BaCaCuF7 in P2_1/c
functional: r²SCAN
nearest neighbours (Cu–F): 1.87 Å
nearest neighbours (Ca–F): 2.18 Å
nearest neighbours (Ba–F): 2.58 Å

CaNi2Ge in P63/mmc
functional: r²SCAN
nearest neighbours (Ni–Ge): 2.37 Å
nearest neighbours (Ca–Ni): 2.81 Å

Ag4SnZn5 in Immm
functional: r²SCAN
nearest neighbours (Zn–Zn): 2.52 Å
nearest neighbours (Ag–Zn): 2.71 Å
nearest neighbours (Ag–Sn): 2.94 Å

BrI2KSr in Cmcm
functional: r2SCAN+rVV10
nearest neighbours (Sr–Br): 3.03 Å
nearest neighbours (Sr–I): 3.27 Å
nearest neighbours (K–Br): 3.30 Å